DFT results

When ordered WS$_{0.75}$Se$_{1.25}$ (space group No. 8) (ordering with Cm symmetry, 40% of pairs unlike) is calculated with r2SCAN+rVV10 (remark: doubtful: it includes the strain energy of another functional's geometry), the energy relative to the Cm order with 50% unlike pairs is 3.250 meV/atom. We ran DFT-PBEsol on Sc2InAlN4 (space group R3m) and found that its mean electron effective mass is 0.42 electron masses. When MnFe$_5$ (space group No. 10) (+0.5% (010) biaxial strain) is calculated with MEAM (force field), the volume is 11.9 Å³ per atom. When BaGa2As2 (space group P21/c) (+1.2% biaxial strain in the (001) plane) is calculated with DFT-PBE, the longest distance from As to its first shell of neighbours is 2.621 Å and the strain normal to the (001) plane is -1.145 %. We ran HSE06@PBE on HgZn3S4 (space group Cm) and found that its computed smallest direct gap is 2.109 eV. When bcc Nb is calculated with WC, the density of states within about 0.2 eV of the Fermi level is 1.535 states/eV per atom and the mean Fermi velocity is 5.582 10⁵ m/s. When S (space group No. 152) is calculated with RPBE (remark: doubtful: it relaxed to a cell whose proportions differ from the given one's by over 8%), the elastic constant C33 is 88.89 GPa, the elastic constant C44 is 1.94 GPa and the Poisson's ratio (Hill average) is 0.269. Experiment gives S (amorphous, glassy) a Poisson's ratio of 0.379 (273 K). We ran DFT (r2SCAN) on Ba4Co3F14 (space group P-62m) and found that its net magnetic moment is 0.14 μB per atom. We ran PBE+D3 on In$_4$TeSe$_2$S (space group No. 156) (remark: doubtful: the gap is so narrow that the bands may be crossed or inverted) and found that its computed smallest direct gap is 0.119 eV. We ran rev-vdW-DF2 on Zn$_3$GeO$_4$ (space group No. 160) (-0.5% (0001) biaxial strain) (remark: doubtful: the gap is so narrow that the bands may be inverted) and found that its hole mass (harmonic mean over directions) is 3.323 m_e. When TiSi (space group No. 65) is calculated with DFT-PBE, the volume is 14.6 Å³ per atom. We ran DFT-PBEsol on BaSrZr$_2$O$_6$ (space group No. 38) (remark: without LO-TO splitting) and found that its highest zone-center phonon frequency is 755 cm⁻¹. We ran DFT (r2SCAN) on NiPt (space group No. 221) and found that its volume is 12.9 Å³ per atom. We ran MACE-MPA-0 (machine-learned potential) on Mn$_2$CoAgSb$_2$ (space group No. 160) (remark: without LO-TO splitting) and found that its highest zone-center phonon frequency is 240 cm⁻¹. When BiSb (space group No. 160) is calculated with DFT-PBE (remark: doubtful: the gap is so narrow that the bands may be crossed or inverted), the computed smallest direct gap is 0.383 eV. When MnNiAl (space group P63/mmc) (+1% uniaxial strain along [1-100]) is calculated with revPBE, the net magnetic moment is 1.09 μB per atom.